Calculated properties

Task: estimate the r2SCAN result for Re2RuOs (Imm2).
Answer: density ρ 19.40 g/cm³, cohesive energy Ec 7.46 eV per atom and DOS at EF 0.66 per eV per atom

Q: What does PBE give for LaNiN (P42/mmc)?
A: The formation energy per atom is -0.84 eV per atom.